PbFCl-type LaSeF in P4/nmm, (001) surface
functional: r2SCAN
ionization energy: 6.41 eV

triclinic In$_{8}$MgP$_{8}$S$_{8}$Zn$_{7}$ in P1
functional: HSE06
calculated band gap with spin-orbit coupling: 1.72 eV
density: 4.25 g/cm³
energy above competing phases: 67 meV/atom